Computed values

MnGa2Si3 (Cmcm)
functional: DFT-r2SCAN
E_f: 0.2 eV per atom

Mn3Pt (P-4m2)
functional: DFT-r2SCAN
modulus of rigidity: 62 GPa
modulus of elasticity in tension: 158 GPa

Cu4CrSe5 (R-3m)
functional: r²SCAN+rVV10
remark: the magnetic order is undecided
modulus of the electron spin polarization P(EF): 12 %
energy of the lowest non-ferromagnetic order relative to the ferromagnetic state: 1 meV per magnetic atom

Tc2OBr2Cl4 (C2/m)
functional: r²SCAN+rVV10
max. atomic moment: 1.29 μ_B
saturation magnetisation μ_0M_s: 0.00 T
energy of the lowest non-ferromagnetic order relative to the ferromagnetic state: -174 meV per magnetic atom

LiCaGe3 (P-3m1)
functional: DFT-r2SCAN
V/N: 21 Å3/atom

Mo4N3 (Imm2)
functional: the learned potential PET-MAD, at its own relaxed structure and not DFT's
V0 (MLIP-relaxed structure): 11.11 Å3/atom
E_f (MLIP energies, MLIP-relaxed geometries): -0.270 eV per atom
ML-potential decomposition energy (negative if stable, all structures relaxed with the same potential): 202 meV atom⁻¹

TiWS4 (P21/m)
functional: r²SCAN+rVV10
calculated band gap: 0.0 eV

SrAgNbO4 (Imma)
functional: DFT-r2SCAN
net magnetic moment μ: 0.0 Bohr magnetons per atom

HgIn2Te3I2 (C2)
functional: r²SCAN+rVV10
net magnetic moment μ: 0.0 Bohr magnetons per atom

CoAlBO4 (Pnma)
functional: r²SCAN+U
net magnetic moment μ: 0.0 Bohr magnetons per atom

LiMnCuGa (F-43m)
functional: DFT-r2SCAN
V/N: 13 Å3/atom

MgZrSe3 (Fddd)
functional: r²SCAN+rVV10
theoretical density: 4.91 g cm⁻³
energy relative to competing phases: 76 meV atom⁻¹
cohesive energy per atom: 4.64 eV per atom